DFT results

Calculations on AlGaIn2O6 (#187) (uniaxial strain ∥ [0001]: -1.6%) with GGA-PBE (remark: without LO-TO splitting) yield a highest phonon wavenumber at q = 0 (without LO–TO splitting) of 722 cm⁻¹.